Calculated properties

## Ti4C2PSe (P-6m2), neutral P-on-Se antisite, simulation box of 32 atoms
HSE12 results
density of states within about 0.4 eV of the Fermi level: 0.314 states/eV per atom

## Cu3AsS4 (P-43m)
DFT-PBEsol results
density of states within about 0.4 eV of the Fermi level: 0.385 states/eV per atom

## Sc8As4S3 (C2/m)
DFT-PBEsol results
density of states within about 0.4 eV of the Fermi level: 0.418 states/eV per atom
shear modulus (Hill average): 58.04 GPa
Young's modulus (Hill average): 143.3 GPa
Poisson's ratio (Hill average): 0.234

## Nb5S2 (I4/mmm)
DFT-r2SCAN results
density of states within about 0.4 eV of the Fermi level: 0.654 states/eV per atom

## V2Pd9Ni (P4/mmm), Ag at the Pd position (site 2 of 4), site fraction 1/36
DFT-r2SCAN results
density of states within about 0.4 eV of the Fermi level: 0.945 states/eV per atom
spin polarisation near the Fermi level: 21.40 %
net spin moment of the cell: 17.2 μB
largest spin moment on one atom: 1.594 μB

## YbRu2Si2 (I4/mmm), neutral Yb vacancy, simulation box of 25 atoms
BEEF-vdW results
density of states within about 0.4 eV of the Fermi level: 0.491 states/eV per atom

## MgAu5As (P4/mmm)
HISS results
density of states within about 0.4 eV of the Fermi level: 0.316 states/eV per atom

## tungsten diarsenide (WAs2) (C2/m), Te at the As position (6-fold site), site fraction 1/24
OFR2 results
density of states within about 0.4 eV of the Fermi level: 0.426 states/eV per atom

## pentaniobium trisilicide (Nb5Si3) (Fmmm), Mn at the Nb position (4-fold site), site fraction 1/20
DFT-PBEsol results
density of states within about 0.4 eV of the Fermi level: 0.456 states/eV per atom
spin polarisation near the Fermi level: 4.02 %
net spin moment of the cell: 2.214 μB
largest spin moment on one atom: 2.148 μB

## AlB2-type yttrium diboride, Nb at the Y position, site fraction 1/18
DFT-PBEsol results
density of states within about 0.4 eV of the Fermi level: 0.331 states/eV per atom

## Pt2Pd5Al (Pbam), neutral Pd-on-Al antisite, 32-atom cell
DFT-HSE06 results
density of states within about 0.4 eV of the Fermi level: 0.793 states/eV per atom

## Hf2PdSb3 (P-4m2)
DFT-PBEsol results
density of states within about 0.4 eV of the Fermi level: 0.536 states/eV per atom